{"formula": "monoclinic ordered KBa0.5Sr0.5As", "sg": "P21/m", "xc": "DD-RSH-CAM with spin-orbit coupling", "theoretical electronic band gap [eV]": 2.2}